Calculated properties

r2SCAN run on Li2PdF6 in P42/mnm finished: C11 = 76.6 GPa, C12 = 57.0 GPa, C13 = 32.4 GPa, C33 = 112 GPa, C44 = 32.4 GPa, C66 = 44.5 GPa
r²SCAN+rVV10 run on HfTiS4 in C2/m finished: C46 = -19.0 GPa
r²SCAN+U run on Mg2WMoO6 in P1 finished: C24 = -1.1 GPa, C25 = 17.0 GPa, C26 = -10.4 GPa, C34 = -2.9 GPa, C35 = 6.1 GPa, C36 = -4.8 GPa
r2SCAN run on Ti8RhPd3 in P4/mmm finished: C11 = 245 GPa, C12 = 108 GPa, C13 = 129 GPa, C33 = 190 GPa, C44 = 89.6 GPa, C66 = 72.4 GPa
r2SCAN run on MgMnAu4Al2 in R-3m finished: C11 = 185 GPa, C12 = 100 GPa, C13 = 85.1 GPa, C33 = 202 GPa, C44 = 28.6 GPa, C14 = -19.7 GPa
r2SCAN run on MoRh2Zn2 in Cmmm (remark: elastically unstable) finished: C11 = 336 GPa, C12 = 116 GPa, C13 = 70.5 GPa, C22 = 220 GPa, C23 = 107 GPa, C33 = 310 GPa
r2SCAN run on La2Y2Ge2O in I4/mmm finished: C11 = 166 GPa, C12 = 47.9 GPa, C13 = 39.8 GPa, C33 = 115 GPa, C44 = 33.1 GPa, C66 = 63.7 GPa
r2SCAN run on FeCo3 in C2/m finished: C11 = 327 GPa, C12 = 154 GPa, C13 = 126 GPa, C22 = 290 GPa, C23 = 155 GPa, C33 = 325 GPa
r2SCAN run on SrCa2Ni in C2/m finished: C11 = 38.1 GPa, C12 = 17.8 GPa, C13 = 9.3 GPa, C22 = 39.0 GPa, C23 = 16.1 GPa, C33 = 29.5 GPa
r²SCAN+rVV10 run on UO2(H2AsO4)2·H2O in C2/c finished: C11 = 76.5 GPa, C12 = 13.2 GPa, C13 = 35.6 GPa, C22 = 62.8 GPa, C23 = 18.7 GPa, C33 = 53.1 GPa
r2SCAN run on Pr2Co2Al in C2/c finished: C46 = -3.7 GPa
r²SCAN+rVV10 run on GeSb in C2/m finished: C11 = 43.5 GPa, C12 = 36.7 GPa, C13 = 8.9 GPa, C22 = 105 GPa, C23 = 11.9 GPa, C33 = 95.8 GPa
r2SCAN run on YbNi4P2 in P42/mnm finished: C11 = 248 GPa, C12 = 122 GPa, C13 = 141 GPa, C33 = 280 GPa, C44 = 103 GPa, C66 = 98.7 GPa
r2SCAN run on ZrNb5C4 in C2/m finished: C11 = 392 GPa, C12 = 127 GPa, C13 = 163 GPa, C22 = 435 GPa, C23 = 147 GPa, C33 = 371 GPa
r2SCAN run on TlBiP2S6 in P21 finished: C46 = 1.4 GPa
r2SCAN run on Ag2Al2SeS3 in C2 finished: C44 = 25.6 GPa, C55 = 16.6 GPa, C66 = 26.0 GPa, C15 = -9.0 GPa, C25 = -0.2 GPa, C35 = 2.9 GPa